[DFT (r2SCAN)] Pt-Pd-Ni compound PtPdNi3 in C2/m, Au_Pd, 1 in 6: substitution energy = 0.22 eV
[MACE-MPA-0 (machine-learned potential)] ordered Sn0.1875Si0.3125Ge0.5 in I-4, Ga_Si (site 2 of 3), 1 in 10: substitution energy = -0.15 eV
[PET-OMat-S (machine-learned potential)] rocksalt ZrC, B_C, 1 in 16: substitution energy = 1.19 eV
[BEEF-vdW] Ta-Ni compound Ta3Ni in Pm-3n, Hf_Ta, 1 in 24: substitution energy = -0.07 eV
[r²SCAN+SOC] niobium germanide NbGe2 in P3212, Pt_Ge, 1 in 18 (remark: doubtful: it includes the strain energy of another functional's geometry): substitution energy = 0.18 eV
[DFT-PBEsol] scandium aluminum oxide Sc3AlO6 in C2/m, Y_Sc (5-fold site), 1 in 12: substitution energy = -0.46 eV
[DFT-PBEsol] kesterite Cu2ZnSnSe4 in I-4, Re_Cu (site 1 of 2), 1 in 10 (remark: doubtful): substitution energy = 3.13 eV
[MACE-MPA-0 (machine-learned potential)] Heusler Co2FeSi, Ge_Co, 1 in 16: substitution energy = 2.20 eV
[DFT-PBEsol] Mg-Au compound Mg3Au in P31m, Ag_Au, 1 in 18: substitution energy = 1.10 eV
[DFT-PBEsol] palladium selenide PdSe2 in Pa-3, Pb_Pd, 1 in 8: substitution energy = 0.89 eV
[DFT-PBEsol] Sc-Pd-In compound ScPdIn5 in P4/mmm, Ta_Sc, 1 in 4: substitution energy = 2.97 eV
[WC] Mn-Au-Al compound MnAu4Al2 in I4/mmm, Cu_Mn, 1 in 4 (remark: doubtful: it includes the strain energy of another functional's geometry): substitution energy = 0.04 eV